First-principles data

When Ag3Y2LaMg3 [Amm2] is calculated with GGA-PBEsol, the formation energy per atom is -0.28 eV atom⁻¹.